DFT results

MnNiZnSn (P4mm) | DFT (PBE) | average volume per atom: 15.1 Å3/atom
LuTaO4 (P-4m2) | SevenNet-l3i5+D3(BJ) (machine-learned potential) (remark: without LO-TO splitting) | maximum zone-center phonon frequency (no LO-TO splitting): 696 cm⁻¹